Calculated properties

Within r²SCAN, HgNiYGe₂ [I-4m2] (with the lattice vectors of YNiHgSi₂) (remark: without LO-TO splitting) is found to have a highest optical phonon frequency at Γ of 322 cm⁻¹.
SnIn₃Ag₈ [Imm2] was studied in r2SCAN+SOC, where its calculated E_gap equals 0.00 eV.